Computed values

r²SCAN+rVV10 predicts that one Ni atom on free-standing graphene with a single C vacancy, at 6% biaxial tension (where it lands) (remark: this method missed its lab check) has a distance from the sheet's mid-plane of 0.69 Å.
r²SCAN+rVV10 gives one Mn atom on free-standing pristine monolayer InSe (where it lands) (remark: this method missed its lab check) a distance from the sheet's mid-plane of 4.14 Å.
r²SCAN+rVV10 gives one Ga atom on substrate-free graphene with a hexagonal six-atom vacancy whose 6 undercoordinated edge atoms are exchanged for O (at the site where it adsorbs) (remark: this method missed its lab check) a distance from the sheet's mid-plane of 0.00 Å.
r²SCAN+rVV10 predicts that one Ar atom on free-standing monolayer h-BN with a single B vacancy (in its physisorption well) has a distance from the midplane of the sheet of 3.09 Å, a lateral distance from the defect center of 1.89 Å, a partial charge on Ar (Bader) of 0.00 e, a shortest distance between the guest Ar and the B atoms of the sheet of 3.40 Å, a shortest distance between the guest Ar and the N atoms of the sheet of 3.51 Å and a maximum displacement d_max of any atom in the sheet of 0.13 Å.